First-principles data

Formula, Symmetry, Method, Remark, K/G, P-wave velocity V_P [km/s], Transverse sound velocity [km/s], Average elastic wave velocity v_m [km/s], Characteristic Debye temperature Θ [K], κ_min [W m-1 K-1]
Y8ZnTe4S3, R-3m, r2SCAN+rVV10, "metallic, and in good metals electrons carry most of the heat", 1.81, 4.76, 2.69, 2.99, 303, 0.65
EuAuIn, Pnma, DFT-r2SCAN, "metallic, and in good metals electrons carry most of the heat", 3.01, 2.98, 1.43, 1.61, 164, 0.38
La3NbPd12, P4/mmm, DFT-r2SCAN, "metallic, and in good metals electrons carry most of the heat", 2.38, 4.46, 2.32, 2.59, 296, 0.75
Al1 Ni9 Si2, #123, DFT-r2SCAN, "metallic, and in good metals electrons carry most of the heat", 1.96, 6.90, 3.80, 4.24, 575, 1.7